Calculated properties

With r2SCAN+D3(BJ)-ATM+SOC, we obtain for the (110) surface of MnP-type ZrTe in Pnma (6.7 Å film) (remark: doubtful: the cells may differ in a second way, such as a distortion that only some of them made, so their differences needn't come from the stated change) a DOS near EF (about ±0.2 eV) of 0.609 states/eV per atom.
With LDA, we obtain for ZrInSn intermetallic in #63 a DOS near EF (about ±0.2 eV) of 0.521 states/eV per atom.
With r2SCAN+rVV10, we obtain for C54 TiGe2 in #70 a DOS near EF (about ±0.2 eV) of 0.335 states/eV per atom.
With HSE, we obtain for a (11-20) thin film of CoCuSn4 intermetallic (~9 Å slab cut parallel to {110} of the cubic parent structure, with Al occupying the outermost Sn sites) (remark: doubtful) a DOS near EF (about ±0.2 eV) of 0.402 states/eV per atom.
With HSE, we obtain for a (0001) thin film of Pd3Cu intermetallic (thickness ~9 Å, Mn replacing the outermost Cu atoms) (remark: doubtful) a DOS near EF (about ±0.2 eV) of 0.378 states/eV per atom.
Calculations on the titanium gallium nitride Ti3GaN in #127 with optPBE-vdW yield a DOS near EF (about ±0.2 eV) of 0.769 states/eV per atom.
Calculations on a (101) slab of Ga-III in #139 (9.5-Å-thick slab) with OFR2 (remark: doubtful) yield a DOS near EF (about ±0.2 eV) of 0.282 states/eV per atom.
Calculations on the (11-20) surface of CrWCN in P3m1 (5.6 Å film) with HSE yield a DOS near EF (about ±0.2 eV) of 0.239 states/eV per atom.
With r²SCAN, we obtain for a (11-20) slab of InTeS2 in #166 (7.5-Å-thick slab) (remark: doubtful: the k-mesh, or the interpolation on it, may be too coarse) a DOS near EF (about ±0.2 eV) of 0.277 states/eV per atom.
With r2SCAN+rVV10, we obtain for NbNi2 in I4/mmm a DOS near EF (about ±0.2 eV) of 0.505 states/eV per atom and a ⟨vF⟩ of 3.791 10⁵ m/s.
With r²SCAN, we obtain for a (110) slab of LaYRhCu intermetallic in #216 (4.9-Å-thick slab) (remark: doubtful) a DOS near EF (about ±0.2 eV) of 0.827 states/eV per atom.
Calculations on a (110) slab of Ti3W2Zn intermetallic in #123 (9.0-Å-thick slab) with WC yield a DOS near EF (about ±0.2 eV) of 1.322 states/eV per atom.
Calculations on the (100) surface of BaMgAuGa2 in Imm2 (11.1 Å film) with r²SCAN yield a DOS near EF (about ±0.2 eV) of 0.620 states/eV per atom.
Calculations on Zr2Ni7 intermetallic in #12 with GGA-PBEsol yield a DOS near EF (about ±0.2 eV) of 0.853 states/eV per atom.
Calculations on the (001) surface of Zr2CoGe in P21/m (20.6 Å film) with GGA-PBEsol yield a DOS near EF (about ±0.2 eV) of 0.941 states/eV per atom.
With HSE, we obtain for a (100) slab of Ru3Ir intermetallic in #59 (6.4-Å-thick slab) (remark: doubtful) a DOS near EF (about ±0.2 eV) of 0.641 states/eV per atom.
Calculations on a (110) slab of Sc5PdGa4 intermetallic in #123 (9.4-Å-thick slab) with BEEF-vdW yield a DOS near EF (about ±0.2 eV) of 0.839 states/eV per atom.
With vdW-DF2, we obtain for Ir4Rh3 intermetallic in #139 a DOS near EF (about ±0.2 eV) of 1.031 states/eV per atom.
Calculations on a (101) slab of V8Mo intermetallic in #139 (8.5-Å-thick slab) with GGA-PBEsol yield a DOS near EF (about ±0.2 eV) of 1.434 states/eV per atom.
Calculations on a (11-20) slab of Y2PTe in #194 (6.1-Å-thick slab) with LDA yield a DOS near EF (about ±0.2 eV) of 0.680 states/eV per atom.
Calculations on a (010) slab of Sc3RhGaAl2Sn2 in #38 (6.0-Å-thick slab) with HSE (remark: doubtful) yield a DOS near EF (about ±0.2 eV) of 0.472 states/eV per atom.
Calculations on a (001) slab of MgPd2 intermetallic in #62 (8.1-Å-thick slab) with HSE yield a DOS near EF (about ±0.2 eV) of 0.264 states/eV per atom.
With GGA-PBEsol, we obtain for a (100) slab of Ag4Zn intermetallic in #12 (9.5-Å-thick slab) a DOS near EF (about ±0.2 eV) of 0.296 states/eV per atom.
Calculations on the (010) surface of TaIr5 in Cmmm (11.6 Å film) with r²SCAN yield a DOS near EF (about ±0.2 eV) of 0.862 states/eV per atom.